Calculated properties

* ordered HgBr0.75Cl0.75I0.5 in Fmm2: PET-OMAD-S+D3(BJ) (machine-learned potential) (remark: doubtful: the cell and its end members may not have kept one structure) ΔH_mix relative to Hg2Br3I (Pmm2) and Hg2Cl3I (Pmm2) 4.937 meV atom⁻¹